Calculated properties

We ran PET-OMat-S (machine-learned potential) on TaNb2P3 (space group #187) and found that its G_Hill is 118.7 GPa, its E_Hill is 294.6 GPa, its second-order elastic constant C11 is 273.7 GPa, its second-order elastic constant C12 is 122.0 GPa, its second-order elastic constant C13 is 129.0 GPa and its second-order elastic constant C33 is 439.1 GPa.

When Ag2AlGaSe4 (space group #39) is calculated with SevenNet-l3i5 (machine-learned potential), the G_Hill is 13.94 GPa, the E_Hill is 38.11 GPa, the highest Γ-point phonon frequency of the simulation cell is 366.4 cm-1 and the relative energy vs. I-4 ordering is 47.20 meV per atom.

When Zr4Al2CN (space group #164) is calculated with PET-OMat-S (machine-learned potential), the G_Hill is 82.96 GPa, the E_Hill is 203.4 GPa, the second-order elastic constant C11 is 232.9 GPa, the second-order elastic constant C12 is 75.69 GPa, the second-order elastic constant C13 is 67.16 GPa and the second-order elastic constant C33 is 227.3 GPa.

When TiRhAl (space group #156) is calculated with MACE-MPA-0 (machine-learned potential), the G_Hill is 30.81 GPa, the E_Hill is 83.84 GPa, the second-order elastic constant C11 is 155.8 GPa, the second-order elastic constant C12 is 56.45 GPa, the second-order elastic constant C13 is 66.26 GPa and the second-order elastic constant C33 is 227.8 GPa.

When Si6Ge5Sn (space group #8) is calculated with PET-OMAD-S (machine-learned potential), the G_Hill is 39.91 GPa, the E_Hill is 101.0 GPa, the Hill-averaged Poisson ratio is 0.266, the estimated Vickers hardness (empirical correlation) is 6.026 GPa, the speed of sound (longitudinal, polycrystalline) is 5.543 km s⁻¹ and the isotropic aggregate VS is 3.131 km s⁻¹.

We ran DFT (PBE) on Ga2AlP2As (space group #156) (keeping the In2AlP2As lattice) and found that its G_Hill is 37.09 GPa, its E_Hill is 80.14 GPa, its second-order elastic constant C11 is 85.47 GPa, its second-order elastic constant C12 is 8.56 GPa, its second-order elastic constant C13 is 2.79 GPa and its second-order elastic constant C33 is 87.39 GPa.

When InScO3 (space group #156) is calculated with MACE-MPA-0+D3(BJ) (machine-learned potential), the G_Hill is 31.09 GPa, the E_Hill is 81.72 GPa, the second-order elastic constant C11 is 225.0 GPa, the second-order elastic constant C12 is 106.8 GPa, the second-order elastic constant C13 is 48.36 GPa and the second-order elastic constant C33 is 46.43 GPa.

We ran DFT (r2SCAN) on In2AlN3 (space group I-4m2) and found that its G_Hill is 73.03 GPa, its E_Hill is 190.3 GPa, its second-order elastic constant C11 is 285.8 GPa, its second-order elastic constant C12 is 62.92 GPa and its second-order elastic constant C13 is 134.4 GPa.